Simulation summary

Task: estimate the optB88-vdW//rev-vdW-DF2 result for Ir(211) with adsorbed CH<sub>2</sub>CCH (remark: the same calculation in rev-vdW-DF2 missed its lab check).
Answer: reaction energy of formation from gaseous CH<sub>4</sub> and gaseous H<sub>2</sub> 2.14 eV

Task: estimate the r2SCAN result for an In vacancy defect (VIn) in bixbyite indium(III) oxide (most favourable atomic arrangement for each defect charge) (remark: not checked against measurements).
Answer: relaxation volume ΔV<sub>rel</sub> of the 0 charge state 2.0 Å³

Q: What does binary-encounter-Bethe (BEB) theory on Hartree-Fock orbitals with an ωB97M-V threshold give for gaseous PtCl (name: platinum monochloride) (remark: not checked against measurements; Hartree-Fock's electronic state may differ from DFT's)?
A: The rate coefficient for ionization by electron impact (Maxwell–Boltzmann distribution, k_BT_e = 2 eV) is 3.7e-16 m³/s, the rate coefficient for ionization by electron impact (Maxwell–Boltzmann distribution, k_BT_e = 3 eV) is 2.8e-15 m³/s, the rate coefficient for ionization by electron impact (Maxwell–Boltzmann distribution, k_BT_e = 5 eV) is 1.7e-14 m³/s and the rate coefficient for ionization by electron impact (Maxwell–Boltzmann distribution, k_BT_e = 10 eV) is 7.8e-14 m³/s.

Q: What does HSE06-D3(BJ)//r²SCAN+rVV10 give for the reaction Al(hfac)3* → Al(hfac)3(g) at the added Al atom (originally bonded to 5 F) on α-AlF<sub>3</sub>(01-12) with one extra AlF<sub>3</sub> formula unit (1.92 nm² surface cell) (remark: not checked against measurements; a state may be metastable)?
A: The desorption energy of the volatile etch product is 2.64 eV.

Task: estimate the r²SCAN+rVV10//rev-vdW-DF2 result for CHCHCHCCHCH* → CHCHCHC* + C<sub>2</sub>H<sub>2</sub>* on Ru(10-11) (remark: not checked against measurements).
Answer: reaction energy relative to isolated adsorbed species, without coadsorbate interactions -0.66 eV

Task: estimate the r2SCAN result for an O atom (bonded to 2 Ga and 1 Zn at 1.84 to 2.08 Å) in amorphous InGaZnO4 (cooled at 270 K/ps) (defect-free, quenched sample 6) (remark: such values missed their lab check; a learned potential made the glass; the sign means little, as η is near 1).
Answer: electric quadrupole coupling constant C_Q of the O-17 nucleus -3.94 MHz and asymmetry parameter of the nuclear quadrupole interaction 0.98

Task: estimate the ωB97M-V//ωB97X-D3(BJ) result for gaseous Sn(hmds)2 (name: bis(bis(trimethylsilyl)amido)tin).
Answer: Sn 5p character of the added electron's orbital in the geometry-optimised anion 89 %, N 2p character of the added electron's orbital in the geometry-optimised anion 4 % and √⟨r²⟩ of the excess-electron orbital at the anion's equilibrium structure 2.1 Å

Task: estimate the TASK on r²SCAN+rVV10 geometries result for 2H-WSe<sub>2</sub> (P63/mmc) doped on the W site to Ta/(Ta + W) = 12.5% (2.0×10²¹ cm⁻³) (periodically doped bulk layered solid, neutral dopants, cell held at the pristine r2SCAN+rVV10 size and shape, no spin-orbit interaction) (remark: not checked against measurements).
Answer: E<sub>F</sub> depth below E<sub>V</sub> (undoped host in the RBA, same hole density p) 0.460 eV and density of states at E<sub>F</sub> with the host bands unperturbed and E<sub>F</sub> shifted to give the same hole concentration 1.1e+22 per eV per cm³

Task: estimate the r²SCAN on HSE06 geometries result for Zr-site Cu (CuZr) in monoclinic zirconium dioxide (P2<sub>1</sub>/c, No. 14) (charge 0, spin 1/2, about C1 symmetry, nucleus: O with 1 Cu at 1.86 Å and 2 Zr at 2.14 to 2.20 Å, 2.77 Å from the atom with the most spin) (remark: in a test radical the isotropic part was over 25% off the all-electron value).
Answer: ¹⁷O Fermi contact term -8.37 MHz and b(¹⁷O) in A∥ = a + 2b -5.74 MHz

Q: What does r²SCAN molecular dynamics give for the recoil ejection of H from the surface of β-Si3N4(0001) with 6.0 Si-H and 6.0 NH per nm² (kick along the outward normal to the H atom, which has 1 H-Si bond to the surface and is outermost, 1.50 nm² cell at 0 K) (remark: not checked against measurements)?
A: The estimated final outward KE of ejected H following a recoil of 4.375 eV is 0.14 eV and the estimated final outward KE of ejected H following a recoil of 6.013 eV is 1.83 eV.

Q: What does r2SCAN give for a Zn atom (neighbours O at 1.94, 1.97, 1.97 and 2.10 Å; nearest metal In at 3.05 Å; 2.45 Å from the defect) at interstitial H (charge +1; as a hydroxyl; nearest metals Zn at 2.3 Å, Zn at 2.5 Å, In at 2.5 Å, In at 2.7 Å and In at 2.9 Å) in a-InGaZnO (In:Ga:Zn = 5:1:6) (remark: such values missed their lab check; a learned potential made the glass)?
A: The ⁶⁷Zn NMR quadrupolar coupling parameter C_Q is 23.5 MHz and the asymmetry parameter of the nuclear quadrupole interaction is 0.64.

Task: estimate the HSE06 on r²SCAN+rVV10 geometries result for polar o-ZrO<sub>2</sub> with 3.12% of the cations replaced by Ca and 1.56% of the O sites left vacant as compensation (0 GPa, one Zr<sub>31</sub>CaO<sub>63</sub> quasirandom supercell, lowest of the unconstrained ferroelectric switching paths found, 32 formula units).
Answer: calculated band gap (at the transition state) 5.45 eV